bixbyite In2O3 [Ia-3], N_O–Mo_In center, charge +1, spin 1/2, on the In site with 6 O at a mean 2.19 Å, about C1 symmetry, nucleus: Mo with 1 N at 1.76 Å and 5 O at 1.99 to 2.21 Å, part of the defect and with the most spin / HSE06 (remark: not checked against measurements) / ⁹⁵Mo quadrupolar coupling constant CQ -2.67 MHz / EFG asymmetry parameter η 0.56